In experiments on unstrained ZnSe (F-43m), the band gap is 2.67 eV (300 K, direct). At the PBEsol0 level, zinc-blende ZnSe (biaxial ε$_{∥}$ = +3.6%, (001) plane) shows a computed lowest direct bandgap of 2.385 eV. At the DFT (PBE) level, strontium titanium zirconium oxide (Sr$_{3}$Ti$_{2}$ZrO$_{9}$) in P4/mmm (4 GPa) shows an average volume per atom of 13 Å3/atom. At the DFT (PBEsol) level, magnesium phosphide (Mg$_{3}$P) in Pm-3m shows a heat of formation of -0.2 eV per atom. At the r²SCAN+rVV10 level, PtO8ICl in R3 shows a computed bandgap energy of 0.5 eV. Measurements on SiO2 (amorphous, fused silica) find a band gap of 9.0 eV (298 K). At the HSE06@PBE level, fluorite-type SiO2 in Fm-3m shows a computed bandgap energy of 3.6 eV. At the r2SCAN meta-GGA level, Ca3PbSe4 in Pmmm shows a lattice parameter a of 4.238 angstrom, a cell length b of 6.020 angstrom, a length of lattice vector c of 8.514 angstrom, a density of 4.919 g/cm³ and a mean nearest-neighbor separation of 2.978 angstrom. At the r2SCAN meta-GGA level, intermetallic Ti$_{3}$Zn in Pm-3m shows an average volume per atom of 16 Å3/atom. At the PET-OMAD-S (machine-learned potential) level, Li2HfMoO6 in R3 shows a bulk modulus of 109 GPa.